Simulation summary

Q: What does r²SCAN ΔSCF on r²SCAN+rVV10 geometries give for a surface Hf atom (bonded to 6 O, and to O of the adsorbate; 1.6 Å below the adsorbate-free surface's top heavy atom) beside the adsorbed product of the step Ru(chd)(CO)3 → Ru(chd)(CO)2* + CO (chd = 1,3-cyclohexadiene) on hydroxylated m-HfO2(-111) slab with 2.3 singly coordinated and 2.3 bridge-bonded OH groups per nm² of surface (adsorbate coverage of 0.76 per nm²) (remark: its lab check passed, but had no case like this; the product may have lower forms; less sure for a transition metal in a compound)?
A: The XPS chemical shift of Hf 4f7/2 from the substrate component is 0.31 eV, the initial-state Hf 4f7/2 chemical shift referenced to the substrate signal is 0.27 eV and the core-hole screening contribution to the Hf 4f7/2 BE shift relative to the substrate signal is 0.04 eV.